Computed values

Calculations on the Mo_Ru + C_i defect complex in Ru (P63/mmc, no. 194) (96-site supercell, pair separation 4.53 Å, 1 common host neighbor, C coordinated by 6 Ru) with r2SCAN yield a shortest carbon-ruthenium distance of 1.99 angstrom.